Calculated properties

DFT-HSE06 run on O vacancy with added N near the amorphous Al2O3/amorphous InGaZnO4 interface, at a depth of 1.4 Å in amorphous Al2O3 from interface 2 (remark: one site in one model; a nearby site is lower; a lower state of another sort isn't counted; a lower structure may be missing; includes a wider rearrangement of the stack; not checked against measurements) finished: DFT reaction energy of passivation against N2 molecules, EF at mid-gap in amorphous InGaZnO4 (negative values exothermic) = 3.35 eV, ΔE of the reaction defect + NH3 → passivated defect + 3/2 H2 at EF = midgap of amorphous InGaZnO4 (ΔE < 0 exothermic) = 4.47 eV
DFT-HSE06 run on O vacancy with added N near the amorphous Al2O3/amorphous InGaZn4O7 interface, at a depth of 1.0 Å in amorphous InGaZn4O7 from interface 1 (remark: one site in one model; a lower structure may be missing; includes a wider rearrangement of the stack; not checked against measurements) finished: DFT reaction energy of passivation against N2 molecules, EF at mid-gap in amorphous InGaZn4O7 (negative values exothermic) = 2.46 eV, ΔE of the reaction defect + NH3 → passivated defect + 3/2 H2 at EF = midgap of amorphous InGaZn4O7 (ΔE < 0 exothermic) = 3.57 eV
DFT-r2SCAN run on an O vacancy with added N near the interface of amorphous SiO2 on amorphous InGaZnO4 (model 2), 6.6 Å into the amorphous InGaZnO4 from interface 1 (remark: one site in one model; a nearby site is lower; a lower state of another sort isn't counted; a lower structure may be missing; not checked against measurements) finished: DFT reaction energy of passivation against N2 molecules, EF at mid-gap in amorphous InGaZnO4 (negative values exothermic) = 0.46 eV, ΔE of the reaction defect + NH3 → passivated defect + 3/2 H2 at EF = midgap of amorphous InGaZnO4 (ΔE < 0 exothermic) = 1.45 eV
HISS run on O vacancy–N complex near the amorphous Al2O3/bixbyite In2O3(001) interface, at a depth of 5.2 Å in amorphous Al2O3 from interface 1 (remark: one site in one model; a nearby site is lower; a lower state of another sort isn't counted; a lower structure may be missing; the passivant doesn't stay bonded at the defect; includes a wider rearrangement of the stack; not checked against measurements) finished: passivation reaction energy Er w.r.t. molecular N2, with the Fermi level midway between the VBM and CBM of In2O3 in the bixbyite structure (negative values exothermic) = -1.71 eV, passivation reaction energy (negative if exothermic) from NH3, releasing 3/2 H2 (Fermi level at mid-gap of bixbyite In2O3) = -0.48 eV
HISS run on O vacancy with added N near the amorphous Al2O3/amorphous In3GaZn2O8 interface, at a depth of 0.4 Å in amorphous In3GaZn2O8 from interface 1 (remark: one site in one model; a lower structure may be missing; not checked against measurements) finished: DFT reaction energy of passivation against N2 molecules, EF at mid-gap in amorphous In3GaZn2O8 (negative values exothermic) = 4.76 eV, ΔE of the reaction defect + NH3 → passivated defect + 3/2 H2 at EF = midgap of amorphous In3GaZn2O8 (ΔE < 0 exothermic) = 5.98 eV